Calculated properties

Compound; Space group; System; Theory; Result
tetragonal Pt4Rh4Mo; I4/mmm, #139; -; r2SCAN; "absorption of a small sphere in water (400 to 700 nm) 6.9 μm²/μm³; absorption of a small sphere in water (700 to 1350 nm) 1.8 μm²/μm³"
orthorhombic SnIrNp; Amm2, #38; 193Ir Mössbauer parameters; r2SCAN; mean isomer shift against Ir metal 0.94 mm/s
orthorhombic ZnIrRhSc; Pmmm, #47; 193Ir Mössbauer parameters; r2SCAN; isomer shift against Ir metal (Ir) 0.00 mm/s
Ta14WFe; Cmmm; -; r2SCAN; states at the Fermi level 1.01 per eV per atom
trigonal GaCaTeO6; P-31c, #163; -; r2SCAN; states at the Fermi level 0.67 per eV per atom
tetragonal PdRhTi2; P4/mmm, #123; -; r2SCAN; "mean Bader charge (Ti) 1.33 e; mean Bader charge (Rh) -1.47 e; mean Bader charge (Pd) -1.19 e"
cubic Hg3Se2F2; I213, #199; -; HSE06; "calculated least direct gap 2.74 eV; calculated band gap with spin-orbit coupling 2.65 eV; calculated least direct gap with spin-orbit coupling 2.75 eV"
Ni2AuAl; P4/mmm; -; r2SCAN; "interband ε2 (3 eV) 11; interband ε2 (5 eV) 6.4"
tetragonal GaPd3Ca2Si4; P-4m2, #115; -; r2SCAN; volume 17.5 Å³/atom
monoclinic PdY4PS2; P2/m, #10; -; r2SCAN; formation energy -1.78 eV/atom
orthorhombic Co2La2SiC; Immm, #71; -; r2SCAN; "quadrupole coupling size (Co) 40.7 MHz; highest NQR line (Co) 8.23 MHz; field gradient Vzz (Si) -4.32 ×10²¹ V/m²; field gradient's asymmetry (Si) 0.82; field gradient Vzz (C) -3.06 ×10²¹ V/m²; field gradient's asymmetry (C) 0.08"
triclinic C18H20N8O2Pd; P-1, #2; -; r2SCAN+rVV10; "field gradient Vzz (O) -16.7 ×10²¹ V/m²; field gradient's asymmetry (O) 0.92; quadrupole coupling size (O) 10.3 MHz; highest NQR line (O) 2.77 MHz"
orthorhombic Sn2Pd8Mn; Immm, #71; -; r2SCAN; "mean Bader basin volume (Mn) 11.3 Å³; mean Bader basin volume (Pd) 17.2 Å³; mean Bader basin volume (Sn) 15.6 Å³"
monoclinic AuSrLiS2; P2/c, #13; -; r2SCAN; "field gradient Vzz (Li) -0.111 ×10²¹ V/m²; field gradient's asymmetry (Li) 0.35; quadrupole coupling size (Li) 0.108 MHz; highest NQR line (Li) 0.055 MHz; field gradient Vzz (Sr) 2.77 ×10²¹ V/m²; field gradient's asymmetry (Sr) 0.37"
monoclinic KMnC3N3; P21/c, #14; -; r2SCAN; electron effective mass 2.00 m_e
hexagonal SnAu2Y; P63/mmc, #194; -; r2SCAN; "field gradient Vzz (Y) 0.64 ×10²¹ V/m²; field gradient's asymmetry (Y) 0.00; field gradient Vzz (Sn) -4.79 ×10²¹ V/m²; field gradient's asymmetry (Sn) 0.00"
orthorhombic K3RbP2O7; C2221, #20; -; r2SCAN; calculated band gap 4.89 eV
triclinic C8H14N6S2Zn; P-1, #2; -; r2SCAN+rVV10; electron effective mass 3.80 m_e
cubic Ti3Sb; -; -; r2SCAN; states at the Fermi level 0.64 per eV per atom
YPdAg; I4mm; -; r2SCAN; "interband ε2 (0.5 eV) 13; interband ε2 (0.75 eV) 23; interband ε2 (1 eV) 34; interband ε2 (1.25 eV) 38; interband ε2 (1.5 eV) 16; interband ε2 (2 eV) 5.7"
K2SrMnF6; P21/c; -; r2SCAN+U; magnetic moment 0.50 μB/atom
triclinic C14H15BrO4S; P-1, #2; -; r2SCAN+rVV10 shifted to the HSE06 gap; "onset of direct absorption at 1 per μm 4.56 eV; calculated onset above band gap 0.06 eV; onset of direct absorption at 10 per μm 4.60 eV; direct absorption at 589 nm 0.00 per μm; efficiency of an ideal solar cell 0.5 μm thick by direct absorption 0.0 %"
hexagonal BiZn2K2Sb; P-6m2, #187; -; r2SCAN + SOC; r2SCAN gap with the coupling 0.28 eV
orthorhombic Al4PdCoY2; Amm2, #38; -; r2SCAN; "shear modulus 50.9 GPa; Young's modulus 130 GPa; Poisson ratio 0.27; density 5.07 g/cm³; hydrostatic bulk modulus 92.4 GPa; universal anisotropy index 0.72"